r²SCAN+rVV10 predicts that a shorted capacitor of polar (Pca21) Hf0.5Zr0.5O2 (001) on Ti-ended TiN(111) and under Ta-ended TaN(111) (8 cation planes thick, ordered alloy, rock-salt TiN and rock-salt TaN strained to fit the film, abrupt single-domain model, polarization counted from cubic fluorite, polarized away from the top interface, planes counted from the interface that the polarization points away from) (remark: not checked against measurements; an electrode reconstructed; the film became distorted at an interface) has a g(EF) for cation layer 7 of 0.058 per eV per cation and a g(EF) for cation layer 8 of 0.31 per eV per cation.